{"formula": "rhombohedral KCu3As2", "sg": "R-3m", "xc": "HSE06+D3", "calculated band-gap energy [eV]": 0.00}